First-principles data

chalcopyrite ZnSiP2 [I-42d] | derived from AMSET without the carriers' screening of phonons (r²SCAN's bands fitted to HSE06's, with spin-orbit coupling), and from the phonons' Boltzmann equation (r²SCAN) | peak figure of merit with holes at 600 K for the lattice scaled from 300 K 0.184
hexagonal antiperovskite Ba$_3$SbN | derived from AMSET without the carriers' screening of phonons (r²SCAN's bands fitted to HSE06's, with spin-orbit coupling), and from the phonons' Boltzmann equation (r²SCAN+rVV10) | peak figure of merit with holes at 600 K for the lattice scaled from 300 K 0.247
RhTe6Br3 [R-3c] | derived from AMSET without the carriers' screening of phonons (r²SCAN's bands fitted to HSE06's, with spin-orbit coupling), and from the phonons' Boltzmann equation (r²SCAN+rVV10) | peak figure of merit with holes at 600 K for the lattice scaled from 300 K 0.623
chalcopyrite CdSnP2 [I-42d] | derived from AMSET without the carriers' screening of phonons (r²SCAN's bands fitted to HSE06's, with spin-orbit coupling), and from the phonons' Boltzmann equation (r²SCAN+rVV10) | peak figure of merit with holes at 600 K for the lattice scaled from 300 K 0.259
AgIn5Te8 [P-42m] | derived from AMSET without the carriers' screening of phonons (r²SCAN's bands fitted to HSE06's, with spin-orbit coupling), and from the phonons' Boltzmann equation (r²SCAN+rVV10) | peak figure of merit with holes at 600 K for the lattice scaled from 300 K 0.408
tetragonal ZrOTe [P4/nmm] | derived from AMSET without the carriers' screening of phonons (r²SCAN's bands fitted to HSE06's, with spin-orbit coupling), and from the phonons' Boltzmann equation (r²SCAN+rVV10) | peak figure of merit with holes at 600 K for the lattice scaled from 300 K 0.17